DFT results

WC predicts that WNbC2 (space group P4/mmm) has a calculated E_g of 0.00 eV.
PBEsol gives YInN2 (space group Cmmm) a calculated E_g of 0.78 eV.
PBE predicts that rhombohedral CrO₃V (space group R3c, No. 161) (shear strain of +3% between the [11̄00] and [112̄0] directions) has a calculated E_g of 0.00 eV.
HSE06@PBE predicts that tetragonal MoO₆W (space group P4/n, No. 85) (under biaxial strain of +2.4% in the (001) plane) has a calculated E_g of 1.81 eV.
PBE0@PBE predicts that hexagonal AlBaBr₂GaO₃ (space group P6̄2c, No. 190) has a calculated E_g of 4.63 eV.
PBEsol predicts that Cu3Pt (space group Imm2) (on the lattice of Ru3Pt) has a calculated E_g of 0.00 eV. Experiment gives unstrained Cu3Pt (disordered fcc (A1), Fm-3m) a band gap of 0 eV (metallic, no gap).
PBEsol gives trigonal CsF₆TiTl (space group P3m1, No. 156) (uniaxial strain ∥ [112̄0]: -3%) a calculated E_g of 4.00 eV.
HSE06@PBE predicts that hexagonal CSn (space group P6₃mc, No. 186) has a calculated E_g of 1.59 eV.
rev-vdW-DF2 gives rhombohedral AlAsGaN (space group R3m, No. 160) (in the GaAlNSb lattice) a calculated E_g of 0.00 eV.
HSE06@PBE predicts that rhombohedral AlGa₂LuS₆ (space group R3, No. 146) (under biaxial strain of +4.5% in the (0001) plane) has a calculated E_g of 1.60 eV.
PBE+D3(BJ) gives hexagonal NbSe₄V (space group P6̄m2, No. 187) (+1.6% biaxial strain in (0001), no Poisson relaxation) a calculated E_g of 0.00 eV.
GW (G₀W₀@LDA) predicts that trigonal AlAs₂Ga (space group P3m1, No. 156) has a calculated E_g of 1.26 eV.
r2SCAN predicts that rhombohedral AlBNP (space group R3m, No. 160) has a calculated E_g of 1.09 eV.
PBEsol gives cubic GaNi₂Ru (space group Fm3̄m, No. 225) (under 12 GPa pressure) a calculated E_g of 0.00 eV.
rev-vdW-DF2 predicts that trigonal Ge₂InSbTe₅ (space group P3̄m1, No. 164) (P3̄m1 ordered phase, 0% dissimilar pairs) has a calculated E_g of 0.00 eV.
r2SCAN gives TaVO5 (space group I4mm) a calculated E_g of 0.40 eV.
AM05 gives tetragonal HfO₆Pb₂Zr (space group P4/mmm, No. 123) (under 8 GPa pressure) a calculated E_g of 2.41 eV.
WC predicts that trigonal HgMg₂SeTe₂ (space group P3m1, No. 156) (in the Cd₂HgSeTe₂ lattice) has a calculated E_g of 0.75 eV.
B3LYP predicts that trigonal AlGaNP (space group P3m1, No. 156) (uniaxial strain ∥ [0001]: +2%) has a calculated E_g of 0.00 eV.
PBEsol predicts that orthorhombic CHfN₃Nb₃ (space group Amm2, No. 38) has a calculated E_g of 0.00 eV.
r2SCAN predicts that cubic MgO₄Ti₂ (space group Fd3̄m, No. 227) (under biaxial strain of -2.4% in the (001) plane) has a calculated E_g of 0.00 eV.
mBJ gives CdZnS2 (space group P-4m2) (+2.25% biaxial strain in the (001) plane, other dimensions held) a calculated E_g of 2.94 eV.
HSE06@PBE predicts that CaLa2ZrO6 (space group P21/c) has a calculated E_g of 5.20 eV.
PBE gives W3Ag (space group P2/m) (-3% uniaxial strain along [010]) a calculated E_g of 0.00 eV.